Computed values

MACE-MPA-0 (machine-learned potential) predicts that orthorhombic FePt$_2$Ni (space group Pmmm, #47) (-1.2% axial strain in the [001] direction) has an energy relative to the unstrained structure of 1.613 meV per atom and an applied uniaxial stress (σ > 0 for tension) of -3.229 GPa.

PBEsol predicts that trigonal Sc$_3$YIn$_2$Ga$_3$N$_9$ (space group P31m, #157) (-1% axial strain in the [1$\bar{1}$00] direction) has an energy relative to the unstrained structure of 0.936 meV per atom and an applied uniaxial stress (σ > 0 for tension) of -2.618 GPa.

EAM (force field) gives hcp magnesium metal (+0.75% axial strain in the [11$\bar{2}$0] direction) an energy relative to the unstrained structure of 0.228 meV per atom and an applied uniaxial stress (σ > 0 for tension) of 0.426 GPa.

PET-OMat-S (machine-learned potential) gives orthorhombic V$_2$NbMoO$_8$ (space group Cmmm, #65) (-2% (100) biaxial strain) (remark: doubtful: it relaxed to a cell whose proportions differ from the given one's by over 8%) an energy relative to the unstrained structure of 7.790 meV per atom and a mean in-plane normal stress in the tension-positive convention of -7.779 GPa.

r2SCAN predicts that rock-salt LaAs (space group Fm-3m) (-3% biaxial strain in the (001) plane, other dimensions held) has an energy relative to the unstrained structure of 34.47 meV per atom and a mean in-plane normal stress in the tension-positive convention of -6.686 GPa.

MACE-MPA-0+D3(BJ) (machine-learned potential) predicts that tetragonal Sr$_2$ScNbO$_6$ (space group I4/m, #87) (+3% [100] uniaxial strain, lateral dimensions fixed) has an energy relative to the unstrained structure of 8.571 meV per atom and an applied uniaxial stress (σ > 0 for tension) of 6.724 GPa.

LDA predicts that monoclinic SnSSe (space group C2/m, #12) (+1% axial strain in the [010] direction) has an energy relative to the unstrained structure of 0.707 meV per atom and an applied uniaxial stress (σ > 0 for tension) of 0.990 GPa.

PET-OMAD-S (machine-learned potential) gives tetragonal HfNb$_4$N$_5$ (space group I4/m, #87) (shear strain of +4.5% between the [001] and [100] directions) an energy relative to the unstrained structure of 5.961 meV per atom and a stress in shear of 3.770 GPa.

PBE predicts that shandite (Ni$_3$Pb$_2$S$_2$) (ε$_{biax}$ = +3% in the (0001) plane, all other strains zero) has an energy relative to the unstrained structure of 11.33 meV per atom and a mean in-plane normal stress in the tension-positive convention of 3.304 GPa.

MACE-MPA-0 (machine-learned potential) gives tetragonal Co$_2$Pd$_3$Si$_{10}$ (space group I4/mmm, #139) (-0.8% (001) biaxial strain) an energy relative to the unstrained structure of 0.555 meV per atom and a mean in-plane normal stress in the tension-positive convention of -0.746 GPa.

PET-OMat-S+D3(BJ) (machine-learned potential) predicts that Pb2Zn3P2O2 (space group I4/mmm) (-1.2% uniaxial strain along [100]) has an energy relative to the unstrained structure of 0.767 meV per atom and an applied uniaxial stress (σ > 0 for tension) of -1.260 GPa.

non-SCC DFTB (tight binding) gives stishovite (silicon dioxide) (space group P4$_2$/mnm, #136) (shear strain of +2.4% between the [100] and [001] directions) an energy relative to the unstrained structure of 3.786 meV per atom and a stress in shear of 6.754 GPa.

rev-vdW-DF2 predicts that monoclinic ordered GeS$_{0.5}$Se$_{0.25}$Te$_{0.25}$ (space group Pm, #6) (-2% axial strain in the [100] direction) has an energy relative to the unstrained structure of 0.737 meV per atom and an applied uniaxial stress (σ > 0 for tension) of -0.444 GPa.

PET-MAD-S 1.6 (machine-learned potential) gives KLiHI (space group P4mm) (-1.5% biaxial strain in the (100) plane) an energy relative to the unstrained structure of 1.598 meV per atom and a mean in-plane normal stress in the tension-positive convention of -0.654 GPa.

PBE gives a 2D sheet of molybdenum disulphide (uniaxial Δa/a$_0$ = +2% at fixed transverse dimensions, with a the shortest lattice vector) an energy relative to the unstrained structure of 4.545 meV per atom and a uniaxial membrane stress (negative in compression) of 2.438 N/m.

r2SCAN gives rhombohedral ordered RuGe$_{0.25}$Si$_{0.75}$ (space group R3, #146) (+2.4% axial strain in the [0001] direction) an energy relative to the unstrained structure of 7.636 meV per atom and an applied uniaxial stress (σ > 0 for tension) of 7.667 GPa.

MEAM (force field) predicts that Zr2Ag (space group I4/mmm) (+1% uniaxial strain along [100]) has an energy relative to the unstrained structure of 0.309 meV per atom and an applied uniaxial stress (σ > 0 for tension) of 0.450 GPa.

r²SCAN+D3(BJ)-ATM gives w-BN (space group P63mc) (+0.8% biaxial strain in the (10-10) plane) an energy relative to the unstrained structure of 2.462 meV per atom and a mean in-plane normal stress in the tension-positive convention of 8.270 GPa.

PET-OMAD-S (machine-learned potential) predicts that trigonal ordered AlAs$_{0.5}$Sb$_{0.5}$ (space group P3m1, #156) (-2% (0001) biaxial strain) has an energy relative to the unstrained structure of 8.085 meV per atom and a mean in-plane normal stress in the tension-positive convention of -2.639 GPa.

PBEsol gives Pb2SeSO6 (space group Pm) (under biaxial strain of -1% in the (010) plane) an energy relative to the unstrained structure of 1.151 meV per atom and a mean in-plane normal stress in the tension-positive convention of -1.142 GPa.

PET-OMat-S (machine-learned potential) gives cubic MgEu (space group Pm$\bar{3}$m, #221) (-1% axial strain in the [001] direction) an energy relative to the unstrained structure of 0.146 meV per atom and an applied uniaxial stress (σ > 0 for tension) of -0.152 GPa.

PET-MAD-S 1.6+D3(BJ) (machine-learned potential) gives trigonal ordered W$_{0.5}$Mo$_{0.5}$S$_{0.5}$Se$_{1.5}$ (space group P3m1, #156) (-0.75% (0001) biaxial strain) an energy relative to the unstrained structure of 1.598 meV per atom and a mean in-plane normal stress in the tension-positive convention of -1.768 GPa.

rigid-ion Morse (force field) gives NiO (space group R-3m) (-1% uniaxial strain along [11-20]) an energy relative to the unstrained structure of 0.852 meV per atom and an applied uniaxial stress (σ > 0 for tension) of -2.986 GPa.

PBEsol+D3 gives rhombohedral ordered Mg$_{0.5}$Zn$_{0.5}$O (space group R$\bar{3}$m, #166) (+3% [11$\bar{2}$0] uniaxial strain, lateral dimensions fixed) an energy relative to the unstrained structure of 7.827 meV per atom and an applied uniaxial stress (σ > 0 for tension) of 8.571 GPa.